First-principles data

Calculations on MoNb2TaC4 (space group Pmmm) with PET-MAD-S 1.6 (machine-learned potential) yield a compression modulus of 253 GPa.
Calculations on Sn3Ge3Si2 (space group P3m1) with GGA-PBEsol yield a compression modulus of 60 GPa.
Calculations on InGaS2Te (space group Cc) with PET-MAD-S 1.6 (machine-learned potential) yield a compression modulus of 24 GPa.
With PET-OMAD-S (machine-learned potential), we obtain for Ag1 Au1 Sn4 (space group P2/m) a compression modulus of 62 GPa.
Calculations on Ni2PtMn (space group P4/mmm) with MACE-MPA-0 (machine-learned potential) yield a compression modulus of 202 GPa.
Calculations on As3 Cd1 Ge1 In2 Sb1 (space group Cm) with r2SCAN meta-GGA yield a compression modulus of 55 GPa.
Calculations on Pd1 Rh1 Y2 (space group P4/mmm) with GGA-PBEsol yield a compression modulus of 109 GPa.
With PET-MAD-S 1.6 (machine-learned potential), we obtain for calcium metaniobate (space group C2/m) a compression modulus of 97 GPa.
Calculations on Al1 Cu2 Sn3 (space group Fmm2) with PET-OMat-S (machine-learned potential) yield a compression modulus of 62 GPa.
With PET-OMAD-S (machine-learned potential), we obtain for Ag1 Te2 Y1 (space group C2/m) a compression modulus of 53 GPa.
With GGA-PBEsol, we obtain for Au1 Cu1 Ru1 V1 (space group Pmmm) a compression modulus of 220 GPa.
Calculations on Ni1 P1 Ta1 (space group P-6m2) with GGA-PBEsol yield a compression modulus of 245 GPa.
Calculations on Ca1 Mg5 P4 (space group P-3m1) with PET-MAD-S 1.6 (machine-learned potential) yield a compression modulus of 61 GPa.
With Stillinger-Weber (force field), we obtain for Cd4 Hg1 Se5 (space group I-4m2) a compression modulus of 53 GPa.
Calculations on Ba5 S1 Se1 Te3 (space group Cm) with GGA-PBEsol yield a compression modulus of 35 GPa.
With PET-OMAD-S (machine-learned potential), we obtain for Ge1 Ir3 (space group I4/mcm) a compression modulus of 291 GPa.